Calculated properties

formula	symmetry	method	result	measured
YFeH$_{4}$	Cmcm	r2SCAN+rVV10	calculated density 5.11 g/cc; ΔE vs. competing phases 46 meV/atom; cohesive energy of the solid 3.57 eV/atom	-
Pt4Ag5	I4/mmm	DFT-r2SCAN	calculated density 14.97 g/cc; ΔE vs. competing phases 75 meV/atom; cohesive energy of the solid 4.12 eV/atom; electronic DOS g(E$_{F}$) 0.48 per eV per atom	-
BaYAgSe$_{3}$	Cmcm	r2SCAN+rVV10	calculated density 5.92 g/cc; ΔE vs. competing phases -22 meV/atom; cohesive energy of the solid 4.79 eV/atom	-
Ba$_{3}$Sb$_{2}$O$_{6}$	P$\bar{1}$	DFT-r2SCAN	calculated density 5.57 g/cc; ΔE vs. competing phases -35 meV/atom; cohesive energy of the solid 4.97 eV/atom	-
kesterite-type copper zinc germanium sulfide	-	r2SCAN+rVV10	calculated density 4.46 g/cc; ΔE vs. competing phases -7 meV/atom; cohesive energy of the solid 3.86 eV/atom	Cu2ZnGeS4 (orthorhombic wurtz-stannite, Pmn21): density = 4.35 g/cm³ (calculated from X-ray cell)
NiAl8W7O32	C2	r2SCAN+U	calculated density 7.17 g/cc; ΔE vs. competing phases 37 meV/atom	-
olivine lithium magnesium phosphate	-	DFT-r2SCAN	calculated density 3.01 g/cc; ΔE vs. competing phases -19 meV/atom; cohesive energy of the solid 5.35 eV/atom	-
Co$_{47}$Ga$_{16}$Sn	Fmm2	DFT-r2SCAN	calculated density 8.93 g/cc; ΔE vs. competing phases 22 meV/atom; cohesive energy of the solid 4.30 eV/atom; electronic DOS g(E$_{F}$) 0.66 per eV per atom	-
Ti$_{5}$Nb$_{2}$O$_{14}$	Cmmm	DFT-r2SCAN	calculated density 4.73 g/cc; ΔE vs. competing phases 13 meV/atom; cohesive energy of the solid 6.79 eV/atom; electronic DOS g(E$_{F}$) 0.34 per eV per atom	-
ZrSe$_{2}$S	P2$_{1}$/m	optB86b-vdW	calculated density 5.19 g/cc; ΔE vs. competing phases -14 meV/atom	-
SrMg$_{2}$Pt	Cmcm	r2SCAN+rVV10	calculated density 5.60 g/cc; ΔE vs. competing phases -15 meV/atom; cohesive energy of the solid 3.54 eV/atom; electronic DOS g(E$_{F}$) 0.54 per eV per atom	-
Fe3Si	Fm-3m	DFT-r2SCAN	calculated density 7.34 g/cc; ΔE vs. competing phases 15 meV/atom; cohesive energy of the solid 4.87 eV/atom; electronic DOS g(E$_{F}$) 0.69 per eV per atom	density = 7.191 g/cm³ (single crystal, 293 K)
YFe4Al8	I4/mmm	DFT-r2SCAN	calculated density 4.62 g/cc; ΔE vs. competing phases -28 meV/atom; cohesive energy of the solid 4.34 eV/atom; electronic DOS g(E$_{F}$) 0.48 per eV per atom	-
indium(III) sulfide	I4$_{1}$md	r2SCAN+rVV10	calculated density 3.63 g/cc; ΔE vs. competing phases 108 meV/atom; cohesive energy of the solid 3.57 eV/atom	In2S3 (I41/amd): cohesive energy = 3.45 eV per atom (heats of formation); In2S3 (β, I41/amd): density = 4.63 g/cm³ (300 K)
YPd6Hg5	Cmmm	DFT-r2SCAN	calculated density 13.34 g/cc; ΔE vs. competing phases 27 meV/atom; cohesive energy of the solid 2.98 eV/atom; electronic DOS g(E$_{F}$) 0.30 per eV per atom	-
Er2WO6	P2/c	DFT-r2SCAN	calculated density 9.38 g/cc; ΔE vs. competing phases -55 meV/atom	-
PbTi3O7	P21/m	r2SCAN+rVV10	calculated density 5.80 g/cc; ΔE vs. competing phases -4 meV/atom; cohesive energy of the solid 6.47 eV/atom	density = 5790 kg/m³, or 5.79 g/cm³ (monoclinic)
Hf$_{6}$N$_{5}$	C2/m	DFT-r2SCAN	calculated density 13.68 g/cc; ΔE vs. competing phases 37 meV/atom; cohesive energy of the solid 7.45 eV/atom; electronic DOS g(E$_{F}$) 0.34 per eV per atom	-
ZrNi$_{4}$Sn	F$\bar{4}$3m	DFT-PBEsol	calculated density 9.25 g/cc; ΔE vs. competing phases 24 meV/atom; electronic DOS g(E$_{F}$) 0.98 per eV per atom	-
orthorhombic strontium stannate	Pnma	DFT-r2SCAN	calculated density 6.37 g/cc; ΔE vs. competing phases -39 meV/atom; cohesive energy of the solid 5.20 eV/atom	density = 6.434 g/cm³ (perovskite, from unit-cell volume)
Sr$_{8}$Ca$_{15}$VSb$_{16}$	Cm	HSEsol	calculated density 3.92 g/cc; ΔE vs. competing phases 26 meV/atom	-
SbSe	P$\bar{3}$m1	r2SCAN+rVV10	calculated density 5.94 g/cc; ΔE vs. competing phases 22 meV/atom; cohesive energy of the solid 2.97 eV/atom; electronic DOS g(E$_{F}$) 0.03 per eV per atom	-
bismuth metasilicate	Cmcm	DFT-r2SCAN	calculated density 7.93 g/cc; cohesive energy of the solid 4.91 eV/atom	-
Fe$_{5}$Ni	Cmmm	DFT-r2SCAN	calculated density 8.05 g/cc; ΔE vs. competing phases 8 meV/atom; cohesive energy of the solid 4.71 eV/atom; electronic DOS g(E$_{F}$) 0.52 per eV per atom	-
In$_{6}$Se$_{7}$	P2$_{1}$/m	r2SCAN+rVV10	calculated density 6.15 g/cc; ΔE vs. competing phases 17 meV/atom; cohesive energy of the solid 3.31 eV/atom	-
tricalcium magnesium disilicate	P2$_{1}$/c	DFT-r2SCAN	calculated density 3.33 g/cc; ΔE vs. competing phases 17 meV/atom; cohesive energy of the solid 6.11 eV/atom	density = 3.33 g/cm³ (merwinite)
Mn3Pd	P-4m2	DFT-r2SCAN	calculated density 7.61 g/cc; ΔE vs. competing phases 4 meV/atom; cohesive energy of the solid 3.72 eV/atom; electronic DOS g(E$_{F}$) 0.59 per eV per atom	-
delafossite YCuO$_{2}$	R$\bar{3}$m	DFT-r2SCAN	calculated density 5.00 g/cc; ΔE vs. competing phases 21 meV/atom; cohesive energy of the solid 6.02 eV/atom	-
In$_{2}$HfS$_{3}$	P2$_{1}$/m	DFT-r2SCAN	calculated density 5.50 g/cc; ΔE vs. competing phases 28 meV/atom; cohesive energy of the solid 4.45 eV/atom	-
In$_{24}$NbAs$_{7}$O$_{56}$	C2	DFT-r2SCAN	calculated density 6.99 g/cc; ΔE vs. competing phases 32 meV/atom; cohesive energy of the solid 4.48 eV/atom	-
half-Heusler TiPtGe	F$\bar{4}$3m	r2SCAN+rVV10	calculated density 10.05 g/cc; ΔE vs. competing phases -211 meV/atom; cohesive energy of the solid 5.99 eV/atom	-
Pd$_{15}$Sb	P4/mmm	DFT-r2SCAN	calculated density 11.73 g/cc; ΔE vs. competing phases 4 meV/atom; cohesive energy of the solid 4.12 eV/atom; electronic DOS g(E$_{F}$) 1.40 per eV per atom	-